When an O atom (bonded to 2 Ga and 2 Zn; 3.47 Å from the defect) at an O vacancy holding one H (charge +1; as H on metal; the missing O was bonded to 2 Ga and 2 Zn; nearest metals Zn at 1.7 Å, Ga at 1.9 Å, Ga at 2.3 Å, Zn at 2.4 Å and Ga at 3.4 Å) in amorphous In-Ga-Zn oxide (In:Ga:Zn = 1:3:2) is calculated with LAK on r²SCAN geometries (remark: such values missed their lab check; a learned potential made the glass), the nuclear quadrupole coupling constant C_Q of ¹⁷O is 2.59 MHz. When V_N near the Si3N4/Al0.25Ga0.75N interface on the polar faces of Al0.25Ga0.75N (1.4 Å into the amorphous Si3N4 from interface 2, the N face, (000-1), of Al0.25Ga0.75N against Si3N4, total charge +1, reaction: the N vacancy + H2 → 2 H on its cations) is calculated with r²SCAN + harmonic transition-state theory (remark: one path at one site in one model; the bonds that change differ from those named; the reactants have a lower arrangement; only H's modes are counted; no tunnelling; not checked against measurements), the k_f,H/k_f,D at 125 °C is 1.9 and the k_f,H/k_f,D at 400 °C is 1.8. When the band of the Al-O stretch of OH bonded to two Al and Hf (one mode per cell) at the reacting site before the step O-H* + O-Hf(OH)3* → (O)2Hf(OH)2* + H2O (earlier: HfCl4 binds at O-H and loses Cl as HCl, then H2O replaces the grafted group's Cl with OH, releasing HCl (three times)) on hydroxylated α-Al2O3(0001), with 15.3 bridging OH per nm² (1.4 nm² cell) is calculated with DFT-PBEsol (remark: such values missed their lab check in r2SCAN+rVV10; less sure, as it couples to atoms that were held), the ν̃_harm is 635 cm^-1. We ran PBEsol on HSE06 geometries on the (Ti_Zr + C_O) complex in monoclinic zirconium(IV) oxide (P21/c, no. 14) (charge +1, spin 1/2, on the O site with 3 Zr at a mean 2.09 Å, about C1 symmetry, nucleus: C with 1 O at 1.37 Å, 1 Ti at 1.97 Å and 2 Zr at 2.39 to 2.69 Å, part of the defect and with the most spin) (remark: this charge is never the stable one) and found that its ¹³C Fermi contact term a is 39.0 MHz, its b(¹³C) (where A∥ = a + 2b) is 44.5 MHz and its atomic spin population (Voronoi partitioning) is 0.505 electrons. We ran PBE0-D3(BJ) on r²SCAN+rVV10 geometries on the reaction Si-H + HCl → Si-Cl + H2 of one molecule with one Si-H bond in silicon (amorphous, hydrogenated, 10 at.% H, cell formula H12Si108) (Si–H bond of 1.5 Å selected to give a low product energy, with 1 H and 3 Si around the attacked Si and 1 Si on the leaving H) (remark: the same calculation in r2SCAN+rVV10 missed its lab check on reaction energies; a learned potential made the glass; some cells of the glass have a lower form) and found that its E_products − E_reactants (free molecule and empty glass as reactants, byproduct removed to the gas phase) is -0.90 eV. We ran harmonic transition-state theory on rev-vdW-DF2 on the reaction HCOOH* → HCOO* + H* on Ru(0001) precovered with 3.1 Me-amd per nm² (1.59 nm² cell, Me-amd: N,N'-dimethylacetamidinate) (remark: this method missed its lab check on clean surfaces' barriers) and found that its log10(k_1/s⁻¹), forward step, T = 200 °C is 12.7, its log10(k_1/s⁻¹), forward step, T = 300 °C is 12.6, its log10(k_1/s⁻¹), forward step, T = 400 °C is 12.5 and its 300 °C reverse rate constant per site at unit coverages, log10(k/s⁻¹) is 3.5. When an amorphous Al2O3/bixbyite In2O3(001) heterostructure containing a near-interface N_O center with extra H (in bixbyite In2O3, 2.5 Å from interface 1) is calculated with hybrid DFT (HSE06) (remark: one site in one model; the passivant doesn't stay bonded at the defect; its depth differs with its charge; this method missed its lab check), the 14N isotropic hyperfine interaction at the main spin-bearing atom, charge state +5 is 35.7 MHz. When the F⁻-induced scission of the Ge–O bond of GeF3-OSi(OH)3 (a model cluster for Ge silicate) in water (associative pathway, 3 additional explicit waters, etchant concentration 1 mol/L) is calculated with ωB97M-V/C-PCM//B3LYP-D4 (remark: this method missed its lab check), the Gibbs free energy of association of the separated reactants into the reactant complex at 25 °C is 11.3 kJ/mol, the Gibbs free energy of the first intermediate (adduct) relative to the separated reactants at 25 °C is -88.8 kJ/mol, the free energy of the second transition state (formation of the Ge–O bond) relative to the isolated reactants at 25 °C is -72.7 kJ/mol, the ΔG(IM2) relative to isolated reactants (adduct, T = 25 °C) is -100.3 kJ/mol, the TS3 Gibbs energy vs. free reactants (2 H transfers, 25 °C) is -63.9 kJ/mol and the G_rel of the 3rd intermediate (adduct, T = 25 °C, zero at isolated reactants) is -83.9 kJ/mol.